Simulation summary

Compound & Case & Method & Remark & Mean length of the stretching bonds [Å] \\
\hline
α-cristobalite SiO2(101) with 4.9 single silanols per nm² & band of the antisymmetric C-H stretch of CH3 bonded to O (4 modes per cell) at the reacting site after the step O-Hf(OMe)3* → O-HfH(OMe)2* + H2C=O (earlier: Hf(OMe)4 monomer binds at O-H and loses OMe as MeOH), 1.6 nm² cell & DFT-PBEsol & another conformer than in r2SCAN+rVV10; the product may have lower forms & 1.105 \\